Calculations on ZrZn4P2Sb2 (No. 123) with PBEsol yield a ΔH_f of -0.17 eV per atom.
Calculations on Co4NbTa (No. 166) with MACE-MPA-0 (machine-learned potential) yield a ΔH_f of -0.19 eV per atom.
With optB88-vdW, we obtain for ZrMg2GeN4 (No. 8) a ΔH_f of -0.82 eV per atom.
With PET-OMat-S (machine-learned potential), we obtain for PtHgPb (Imma) a ΔH_f of -0.04 eV per atom.
With PBE, we obtain for cubic SnSrO3 a ΔH_f of -2.20 eV per atom.
With PBE, we obtain for GaAg4Fe2Si (No. 166) a ΔH_f of 0.34 eV per atom.
Measurements on ZrC (B1, Fm-3m) find a formation enthalpy of -196.6 kJ/mol (298 K). Calculations on ZrC (No. 186) with LAK (remark: doubtful: it includes the strain energy of another functional's geometry) yield a ΔH_f of -0.47 eV per atom.
When GaSe (phase not stated) is measured, the formation enthalpy is -35 kcal/mol (298 K, combustion calorimetry). With r2SCAN+rVV10, we obtain for GaSe (No. 225) (remark: doubtful: it includes the strain energy of another functional's geometry) a ΔH_f of -0.41 eV per atom.